First-principles data

baddeleyite-type HfO<sub>2</sub>, tungsten–calcium complex (W<sub>Hf</sub>–Ca<sub>Hf</sub>), in its lowest form at each charge by DD-r2SCAN (remark: not checked against measurements) -> transition level above valence band (0/-1) 3.68 eV, pressure coefficient of the transition level's height above the valence band (0/-1) 13 meV/GPa, pressure coefficient of the transition level's depth below the conduction band (0/-1) -5 meV/GPa